DFT results

WC gives WC-type MoP (shear strain of +1.5% between the [11-20] and [1-100] directions) an electronic density of states near the Fermi level (within about 0.2 eV) of 0.408 states/eV per atom and an average Fermi velocity of 5.993 10⁵ m/s.

GGA-PBEsol predicts that Pd7Cd (Fm-3m) has an electronic density of states near the Fermi level (within about 0.2 eV) of 1.447 states/eV per atom.

MS2 predicts that SrLuZn2Si2 (P-3m1) has an electronic density of states near the Fermi level (within about 0.2 eV) of 0.453 states/eV per atom.

HSE predicts that SrCa2Zn (P4mm) has an electronic density of states near the Fermi level (within about 0.2 eV) of 0.813 states/eV per atom and an average Fermi velocity of 3.974 10⁵ m/s.